DFT results

B at the Σ3 STGB (boundary plane (111), tilt axis [1-10]) in bcc Mo, interstitial, 2.91 solute atoms per nm²
functional: PBEsol + Landauer transport
remark: the same calculation in r2SCAN missed its lab check on pure metals' clean boundaries
specific resistance added to the clean boundary's: 0.006 fΩ m²
specific resistance: 0.775 fΩ m²
mean electron reflection probability: 49.3 %
Landauer conductance per area: 0.6355 ×10¹⁵ S/m²

O atom occupying a grain-boundary interstice in hcp Ru, asymmetric 64° boundary, (8 -9 1 12)/(3 2 -5 -18), site ranked 134 of 159 from the most stable by a learned potential, 0.8 solute atoms per nm²
functional: PBEsol + Landauer transport
remark: the same calculation in r2SCAN missed its lab check on pure metals' clean boundaries
specific resistance added to the clean boundary's: 0.068 fΩ m²
specific resistance: 0.759 fΩ m²
mean electron reflection probability (incident from the (8 -9 1 12) grain): 55.7 %
mean electron reflection probability (incident from the (3 2 -5 -18) grain): 57.5 %
Landauer conductance per area: 0.7454 ×10¹⁵ S/m²